InAl3As4 (P-43m), Re on In's site, an ordered alloy
functional: HSE06
dNN(Re–As) at q = +2: 2.41 Å
magnitude of the Re displacement from its lattice site for defect charge +2: 0.03 Å
dNN(Re–As) at q = +1: 2.42 Å
magnitude of the Re displacement from its lattice site for defect charge +1: 0.02 Å
dNN(Re–As) at q = 0: 2.41 Å
magnitude of the Re displacement from its lattice site for defect charge 0: 0.02 Å

c-BAs, rhenium dopant on a boron site (ReB)
functional: DD-RSH-CAM
dNN(Re–As) at q = 0: 2.28 Å
magnitude of the Re displacement from its lattice site for defect charge 0: 0.04 Å